Simulation summary

Formula	Symmetry	Case	Theory	N(E) within ~0.2 eV of EF [states/eV per atom]	Spin polarization ratio near the Fermi energy [%]	Maximum atom-resolved spin moment [μ_B]
FeCo₂Pt₃Ni₂	P4mm, no. 99	-	r2SCAN	0.748	-61.44	3.062
TaMn2Ge	Fm-3m	(110) surface, 10.4 Å film	r2SCAN	0.481	-7.35	3.675